Within PBEsol, tetragonal NiBi4 (100) (space group P4/nbm) (slab thickness = 13.0 Å) is found to have a workfunction of 3.9 eV. cubic Nb4GeSe8 (001) (space group F-43m) (slab thickness = 5.2 Å) was studied in HSE06 (remark: doubtful: the run may have ended in a false, metastable or unconverged electronic or spin state), where its workfunction equals 5.1 eV. Within HISS, a (100) film of CaAgCuSi2 (t ≈ 8 Å, outermost Ag atoms replaced with Cd) is found to have a workfunction of 4.1 eV. Within PBEsol, the (110) surface of Mg4Pd5Bi (space group P4/mmm) (9.1 Å film) is found to have a workfunction of 4.2 eV.